ZnMgO₂ (No. 8), Cm order with 44% unlike pairs / DFT (PBEsol) / computed VBM–CBM gap 1.78 eV; vs experimental value: Mg0.5Zn0.5O (alloy): band gap 4.5 eV (film, metastable solid solution)
NbVO₅ (No. 6), +1.6% biaxial strain in the (001) plane, other dimensions held / DFT (PBEsol) / computed VBM–CBM gap 0.66 eV
GaCsS₂-mC16, +2.4% biaxial strain in the (001) plane, other dimensions held / DFT (LDA) / computed VBM–CBM gap 2.59 eV
KLi2BN2 (I4/mmm), +1.5% biaxial strain in the (110) plane / DFT (LDA) / computed VBM–CBM gap 3.35 eV
CuAu-ordered Ga₂SbAs, +1.6% biaxial strain in the (110) plane / DFT (PBE) / computed VBM–CBM gap 0.00 eV; vs experimental value: unstrained GaAs0.5Sb0.5 (alloy, F-43m): band gap 0.81 eV
AgRbO (No. 139), -0.5% biaxial strain in the (001) plane / HSE06@PBE / computed VBM–CBM gap 3.00 eV
Al₃GaP₂As₂ (No. 6), +2.4% uniaxial strain along [001] / PBEsol+SOC / computed VBM–CBM gap 1.00 eV
V₃ZrO₈ (No. 12), -3% uniaxial strain along [010] / r²SCAN+rVV10 / computed VBM–CBM gap 0.00 eV
sinoite (Si₂N₂O), -2% uniaxial strain along [100] / BLYP+D3 / computed VBM–CBM gap 5.24 eV
Zn2SeTe (P-4m2), +1% biaxial strain in the (100) plane / PBE0 / computed VBM–CBM gap 2.53 eV; vs experimental value: unstrained ZnSe0.5Te0.5 (alloy, F-43m): band gap 2.3 eV
TaNbCN (P3m1), at 7.5 GPa / SCAN / computed VBM–CBM gap 0.00 eV
Hf (Fm-3m) / optB88-vdW / computed VBM–CBM gap 0.00 eV; vs experimental value: Hf (hcp, P63/mmc): band gap 0 eV (a metal, no gap)
GeBi₂Sb₂Se₇ (No. 164) / HSE06@PBE (remark: doubtful: the step to a band edge, which was taken from another method's bands, may not hold here) / computed VBM–CBM gap 0.26 eV
IrTiO₄ (No. 14) / PBEsol+U / computed VBM–CBM gap 0.00 eV
TaNbRu6 (P4/mmm), +1.6% biaxial strain in the (001) plane / DFT (PBE) / computed VBM–CBM gap 0.00 eV
In₂SeS (No. 187) / hybrid DFT (HSE06) / computed VBM–CBM gap 1.12 eV